Calculated properties

We ran r2SCAN molecular dynamics on one impact of a neutral 15 eV He atom on clean W(100) (incidence ⊥ surface, top-layer W 1.45 Å off the incident axis, another W 1.35 Å off it at depth 1.5 Å, slab T = 0 K, depth from the top host atom (+ below, − above)) (remark: one trajectory, not a mean) and found that its slab kinetic energy at 243.2 fs is 2.52 eV.